{"compound": "tetragonal CoTaY", "space_group": "P4/nmm", "method": "r²SCAN", "reflectance at 450 nm [%]": 52, "reflectance at 550 nm [%]": 47, "reflectance at 633 nm [%]": 50, "reflectance at 650 nm [%]": 50}